First-principles data

| Formula | Space group | System | Theory | Remark | Result |
|---|---|---|---|---|---|
| ZrNi4Ag | F-43m | neutral Zr vacancy, 24-atom cell | DFT (r2SCAN) | - | DOS within ~0.4 eV of EF 0.876 states/eV per atom; spin polarization ratio near the Fermi energy -40.00 %; total spin magnetic moment of the cell 5.42 μ_B; largest single-site spin moment (m_max) 0.410 μ_B |
| lanthanum palladium germanide (La2Pd2Ge) | P4/mbm | (101) slab, 10.6 Å thick | hybrid DFT (HSE06) | doubtful: it includes the strain energy of another functional's geometry | surface energy γ 0.92 J/m^2 |
| V-Ga compound VGa3 | I4/mmm | Al-for-Ga substitution (Al_Ga) (site 2 of 2), 1 out of 27 | hybrid DFT (HSE06) | - | DOS within ~0.4 eV of EF 0.151 states/eV per atom |
| barium strontium tantalum oxide (Ba2SrTaO6) | C2/m | (010) slab, 12.1 Å thick | DFT (LDA) | - | theoretical band gap 0.00 eV |
| barium ruthenium iridium oxide (BaRuIrO6) | P312 | - | DFT (r2SCAN) | - | DOS within ~0.4 eV of EF 0.425 states/eV per atom; spin polarization ratio near the Fermi energy -18.26 %; largest single-site spin moment (m_max) 0.441 μ_B |
| Ga4 Ge1 N6 Zn1 | Cm | B-for-Ga substitution (BGa) (site 1 of 2), 1 out of 12 | DFT (r2SCAN) | - | unit cell dimension a 5.453 angstrom; cell length b 9.445 angstrom; length of lattice vector c 5.147 angstrom; mean dopant–neighbour distance over the 4 closest atoms 1.682 angstrom; relative change in volume per atom -3.040 % |
| Mg-Pd-Al compound Mg4PdAl | - | slab model of the (100) surface, approximately 10 Å thick, with Cd on the outermost Mg sites | DFT (PBEsol) | - | average distance from each atom to its closest neighbor 2.702 angstrom; thickness between the outermost atoms 8.247 angstrom; first-neighbor distance from a substitutional site to the film's host atoms 2.771 angstrom |
| N15 P1 Ti10 Zr6 | C222 | - | vdW-DF2 | - | DOS within ~0.4 eV of EF 0.449 states/eV per atom |